{"formula": "tetragonal MgCdSn₂As₄", "sg": "I-4", "case": "temperature: 300, carriers: holes, doping: 19", "xc": "r2SCAN meta-GGA", "ratio of the maximum p-type power factor along the best axis to the worst-axis power factor at the same carrier concentration (AMSET, 300 K)": 1.1, "dimensionless figure of merit at 300 K, optimized over hole concentration, for an assumed phonon thermal conductivity": 0.47, "valence-band deformation potential [eV]": 1.5, "optical dielectric constant (AMSET input)": 11.5}